CuGe2MnY (I-4m2), [110] axis strained uniaxially by -1.5% by hybrid DFT (HSE06) → net magnetic moment 0.80 μB per atom
FeIr2Rh (I-4m2), at p = 4 GPa by DFT-LDA → net magnetic moment 0.34 μB per atom